Calculated properties

Task: estimate the rev-vdW-DF2 result for the reaction H2O* + Cl* → HCl* + OH* on Ir(111) precovered with 7.8 Cl per nm² (1.03 nm² cell) (remark: this method missed its lab check on clean surfaces' barriers; the layer rearranges into a higher form than its reference, and a lower one may exist; the barrier may be too high, as the path starts above the reactants' lowest state; the search may have missed a lower arrangement of the layer).
Answer: barrier height from the separately adsorbed reactants 1.25 eV and activation energy of the reverse reaction from the separately adsorbed products 0.10 eV

Task: estimate the r2SCAN+rVV10//rev-vdW-DF2 result for the reaction Hf(MeCp)N* + H* → HfN* + MeCpH* on Hf/N-terminated HfN(100) (MeCpH: 1-methylcyclopentadiene) (remark: the same calculation in rev-vdW-DF2 missed its lab check; close to its periodic image, so may depend on the cell's size; the path's real top is probably higher; only an estimate, as no saddle converged).
Answer: barrier height from the separately adsorbed reactants 2.13 eV

Task: estimate the RPBE//rev-vdW-DF2 result for the reaction W(CH₃)₆* + O* → W(CH₂)(CH₃)₅* + OH* on the W(110) surface.
Answer: barrier height from the separately adsorbed reactants 1.36 eV

Q: What does RPBE//rev-vdW-DF2 give for the NH₃* + I* → NH₂* + HI* step on the (110) facet of tetragonal-phase MoSi₂ with Mo/Si termination?
A: The barrier height from the separately adsorbed reactants is 1.86 eV.